splitting of the NO adsorbate into nitrogen and oxygen adatoms on the silicon-terminated (011) face of IrSi (unit-cell edges b < a < c); optB88-vdW//rev-vdW-DF2 (remark: the same calculation in rev-vdW-DF2 missed its lab check); activation energy from the adsorbed reactant: 0.44 eV
H interstitial defect in amorphous In2O3, mean over sites; HSE (remark: a learned potential made the glass; not checked against measurements; some of its traps are shallow in r2SCAN, and may ionise in a larger cell); energy change from the hydride to a hydroxyl with two neighboring trapped electrons at charge -1: -0.68 eV
clean GaN(10-10) surface, surface N atom (bonded to 3 Ga, and to B of the adsorbate; level with the adsorbate-free surface's top heavy atom) beside reacted BCl3 (split into BCl2 (on N) and Cl (on Ga)), coverage 1.01 per nm²; r2SCAN+rVV10 (remark: other products may be lower); distance from N to its nearest bonded Ga neighbour: 1.94 angstrom; maximum N–Ga bond length: 2.03 angstrom; substrate–adsorbate bond distance d(N–B): 1.40 angstrom
θ-TaN(0001), with a full layer of NH in the places of the next N, reaction N-H* + HfCl4 → N-HfCl3* + HCl, 0.89 nm² cell; RPBE//r2SCAN+rVV10 (remark: not checked against measurements; its electronic state is in doubt); ΔE, separated reactants → adsorbed products: 0.25 eV; reaction energy from the separated reactants to the separated products: 0.28 eV; by-product desorption energy: 0.03 eV
the reaction CH2CH* → CH2* + CH* on Si-terminated TaSi2(10-12); harmonic transition-state theory on optB88-vdW//rev-vdW-DF2 (remark: the same calculation in rev-vdW-DF2 missed its lab check on barriers; the surface itself rearranges); log10 of the backward rate constant in site⁻¹ s⁻¹ at 300 °C and unit coverages: 3.0
tetragonal P42/nmc ZrO2 co-doped with La on 3.12% of cation sites and F on 1.56% of anion sites, stress-free, one quasi-random Zr31LaO63F cell; r²SCAN (remark: the same calculation in r2SCAN+rVV10 missed its lab check); energy relative to the polar o-phase (Pca2_1): 30.1 meV per formula unit
am-InGaZnO4, In atom (bonded to 5 O; 3.21 Å from the defect) at interstitial H (charge +1; as a hydroxyl; nearest metals In at 2.4 Å, In at 2.7 Å, Zn at 2.8 Å, Ga at 2.8 Å and In at 2.9 Å); HSE06 on r2SCAN geometries (remark: such values missed their lab check, which had only other elements; a learned potential made the glass); ¹¹⁵In quadrupolar coupling constant C_Q: -224 MHz
a-SiO2 with OH coverage of 4.1 nm⁻², intact adsorbed SiH2(NHtBu)2, coverage 0.69 per nm²; r2SCAN on r2SCAN+rVV10 geometries (remark: one small patch, and a learned potential made the glass; the surface is metastable, as it has a lower form); ΔVL on adsorption with respect to the adsorbate-free substrate: -0.14 eV
rock-salt TaC (Fm-3m); rev-vdW-DF2 (remark: not checked against measurements); heat of formation at 298 K from harmonic phonons: -0.692 eV/atom
hydrogenated amorphous silicon-carbon alloy (a-SiC:H) with 42 at.% H (model composition Si40C44H60), reaction Si-H + H2O → Si-OH + H2 of one molecule with one Si-H bond, at one 1.49 Å bond picked for a low transition state, with the attacked Si bonded to H at 1.49, C at 1.85, C at 1.93 and C at 1.97 Å, and the leaving H to 1 Si; r2SCAN on r2SCAN+rVV10 geometries (remark: not checked against measurements; the glass is a bond-switching model); energy of the molecular precursor state relative to the gas-phase molecule plus the empty glass: -0.07 eV
theta-Al2O3 (C2/m), interstitial H, charge 0, spin 1/2, about Cs symmetry, nucleus: Al with 4 O at 1.76 to 1.82 Å and 1 H at 1.98 Å, 1.98 Å from the atom with the most spin, mean of 2 alike; HSE (remark: this charge is never the stable one; the isotropic part lacks core polarization); ²⁷Al isotropic hyperfine coupling constant: 1.31 MHz; ²⁷Al dipolar hyperfine coupling b (A_∥ = a_iso + 2b): 6.78 MHz
polar Pca2_1 HfO2(111) slab between the N faces of two MoN(0001) electrodes shorted together, 6 cation planes thick, NiAs-type MoN strained to fit the film, abrupt single-domain model, polarization counted from cubic fluorite; TASK on r2SCAN+rVV10 geometries (remark: the same calculation in HSE06 missed its lab check; the electrode is strained by up to 5.9%; an electrode reconstructed); φ_Bn at the interface where P points from the electrode into the film: 4.11 eV; n-type SBH (polarization into the interface): 3.83 eV; p-type Schottky barrier with polarisation pointing away from the interface: 1.68 eV; hole SBH at the interface on the head side of the polarization vector: 1.96 eV
PF adsorbed on the Rh (111) facet; r2SCAN+rVV10//rev-vdW-DF2 (remark: the same calculation in rev-vdW-DF2 missed its lab check; the slab's lower magnetic state isn't used); formation energy E_f with respect to gaseous HF, PH3 and H2: -2.94 eV
ferroelectric orthorhombic HfO2, F–Al defect pair (F_O–Al_Hf), in its lowest form at each charge; DD-r2SCAN (remark: its two charges lie on unlike sites or axes; not checked against measurements); charge-state transition level (2−/0) referenced to the VBM: 6.03 eV; pressure coefficient of ε(0/-2) − E_V: -1 meV/GPa; pressure coefficient of E_C − ε(0/-2): 12 meV/GPa
W adatom on free-standing 1H-MoS2 monolayer with a θ = 21.8° 5-7 tilt GB featuring Mo-Mo bonds; r2SCAN+rVV10 (remark: this method missed its lab check); maximum binding energy over all sites, relative to the free atom (positive = bound): 6.57 eV; relative energy of the permeation transition state (reference: isolated atom): -5.91 eV; ΔE at the most stable site vs. bulk W: 1.79 eV; E_TS for penetration vs. bulk W: 2.45 eV; energy at the global minimum site vs. adatom on the pristine sheet: -4.65 eV; saddle-point energy for permeation through the sheet, relative to an adatom on the pristine sheet: -3.98 eV
bare W(110) slab, bis(ethylbenzene)molybdenum adsorbed on a full inhibitor layer of acetic acid (bound by AcOH → C2H3O2* + ½ H2; 7.4 per nm²), 1.48 nm² cell, gas at 10 Pa; transition-state theory on optB88-vdW//r2SCAN+rVV10 (remark: not checked against measurements; with estimated vibrations); log10 of the equilibrium fractional coverage by the intact molecule at 250 °C, ignoring reactions: -6.5
H-passivated Si0.5Ge0.5(100)-2×1 surface with one H atom per dimer atom, band of the Ge-H stretch of GeH bonded to Ge and two Si (one mode per cell) at the reacting site before the step Si-H* + MoO2Cl2 → Si-MoO2Cl* + HCl, 1.2 nm² cell; r2SCAN+rVV10 (remark: one random arrangement of the alloy); average interatomic distance in the bonds that stretch: 1.540 angstrom; Cartesian interatomic force constant along the bond: 15.0 eV/Å²
fcc Ir asymmetric tilt GB (Σ = 5, boundary planes (670) and (9-20), tilt axis [001]); GGA-PBEsol (remark: the same calculation in r2SCAN missed its lab check); grain-boundary energy, γ_GB: 1.997 J/m^2
Si (Fd-3m) substitutionally doped with 1.5×10²¹ cm⁻³ Bi (3.12 at.%), periodic array of neutral dopants, at the undoped r2SCAN lattice, no spin-orbit coupling; HSE06 on r2SCAN geometries (remark: not checked against measurements); band velocity renormalization v/v_undoped at the Fermi surface (corrected for Brillouin-zone folding): 1.03; spectral weight of the band crossing E_F after unfolding: 90 %; contribution of bismuth orbitals to the band on the Fermi surface (FS): 9.0 %; fraction of the band on the replaced host atom prior to doping, at the Fermi surface: 3.1 %
amorphous In-Zn-O with In:Zn = 1:3, In atom (neighbours O at 2.06, 2.14, 2.22 and 2.28 Å; H at 1.77 Å; nearest metal Zn at 3.04 Å; 1.77 Å from the defect) at an O vacancy holding two H (charge 0; as two H on metals; the missing O was bonded to 3 In and 1 Zn; nearest metals In at 2.1 Å, Zn at 2.1 Å, In at 2.2 Å, In at 2.6 Å and Zn at 2.9 Å); LAK ΔSCF on r2SCAN geometries (remark: not checked against measurements; a learned potential made the glass); In 3d BE shift vs. mean In BE of the defect-free film: 0.12 eV
bare Ru(0001) slab, reaction Ru(tmm)(CO)3 → Ru(tmm)(CO)2* + CO* (Ru(tmm)(CO)3 = tricarbonyl(trimethylenemethane)ruthenium) at a full inhibitor layer of trimethoxy(propyl)silane (bound by Si(nPr)(OMe)3 → SiC6H15O3* + ½ H2; 1.9 per nm²), less one molecule per cell,, 1.57 nm² cell; optB88-vdW//r2SCAN+rVV10 (remark: not checked against measurements; other bonds change too); apparent activation energy relative to the separated reactants: -3.31 eV; transition-state destabilization by the inhibitor (positive if raised), inhibited minus uninhibited surface at their respective best sites: -0.16 eV; ΔE, separated reactants → adsorbed products: -3.43 eV
single Ti atom on suspended single-layer GaS with one V_S in the top face; RPBE on r2SCAN+rVV10 geometries (remark: not checked against measurements; a trap on the path costs more to leave; from below, a trap on the path costs more to leave; leaving the opening costs more); out-of-plane diffusion barrier across the sheet from the top side, from the landing site: 1.38 eV; penetration barrier from below, relative to the landing site: 0.38 eV
beta-Si3N4, H–Ti defect pair (H_i–Ti_Si), charge -1, Cs symmetry, local vibrational mode: the 7th highest of 8, mostly of atoms other than the defect's H, in a phonon gap; r²SCAN (remark: its lab check passed, but had no case like this); ν_harm: 785 cm⁻¹
the reaction SiHN(CH3)2* → N(CH3)2* + SiH* on Si/Ti-terminated C54-TiSi2(131) (axes a < b < c); r2SCAN+rVV10//rev-vdW-DF2 (remark: the same calculation in rev-vdW-DF2 missed its lab check); activation energy from the adsorbed reactant: 0.31 eV
amorphous 5:1:3 indium-gallium-zinc oxide, In atom (bonded to 6 O at 2.16 to 2.40 Å), defect-free, quenched sample 1; HSE06 on r2SCAN geometries (remark: such values missed their lab check, which had only other elements; a learned potential made the glass); ¹¹⁵In quadrupolar coupling constant C_Q: 167 MHz
gas-phase reaction Al(allyl)3 → Al(allyl)2 + allyl; CCSD(T)//PBE0-D3(BJ) (remark: not checked against measurements; the program warned about an electronic state); enthalpy of bond dissociation at 298 K: 268.2 kJ/mol
polar Pca2₁ phase of Hf0.5Zr0.5O2 with 6.25 cat.% Zn and compensating vacancies on 3.12% of O sites, stress-free, one quasi-random Hf15Zr15Zn2O62 cell, uniform polarization reversal with the polar and spacer layers swapping roles; DFT-LDA (remark: not checked against measurements); ferroelectric switching energy barrier: 48.6 meV per formula unit; reaction energy of polarization switching, E_final − E_initial, without dopant rearrangement: 42.4 meV per formula unit; spontaneous polarization P_s (half the switched charge along c): 47.0 μC/cm2
gas-phase reaction PtO2 → PtO + O; a collision-limit estimate on PBE0-D3(BJ) with Lindemann falloff (remark: not checked against measurements); log₁₀ k_ub (s⁻¹), upper bound at T = 300 °C and p(N2) = 100 Pa: -27.8
zincite (ZnO), Si–Mg defect pair (Si_Zn–Mg_Zn), charge +2, atom: Si with 4 O at 1.66 to 1.67 Å, part of the defect; HSE06 ΔSCF on r2SCAN geometries (remark: such values missed their lab check; the frozen core may make Si's shifts 10 to 20% too large); Si 2p BE shift referenced to the silicon-on-zinc defect with charge +2: 0.03 eV
LiNbO3-type LiTaO3, substitutional W on the Ta site; r²SCAN; nearest-neighbour W–O distance, charge state 0: 1.85 angstrom; distance of the W atom from the lattice site, charge 0: 0.05 angstrom; nearest-neighbour W–O distance, charge state -1: 1.95 angstrom; distance of the W atom from the lattice site, charge -1: 0.06 angstrom; nearest-neighbour W–O distance, charge state -2: 2.01 angstrom; distance of the W atom from the lattice site, charge -2: 0.08 angstrom
SiC (P63mc), In occupying the Si lattice site at a (4,4)-type quadruple Shockley fault lying in the (0001) plane, 4H polytype, Zhdanov numbers counted towards the Si face, charge -1; r2SCAN (VASP) (remark: not checked against measurements; uncertain by about 0.01 eV from the potential step across the fault); segregation energy (on the site nearest the fault plane, negative if bound, from the bulk's hexagonal site, from the side of the polar fault on which the guest's energy is lower): 0.124 eV
Mo3Si (molybdenum silicide) (Pm-3n), Si_Mo–V_Mo defect complex; PBEsol + transition-state theory with r2SCAN vibrations (remark: the same calculation in r2SCAN missed its lab check on diffusion in compounds); base-10 logarithm of the defect diffusivity in cm²/s at 300 °C: -17.7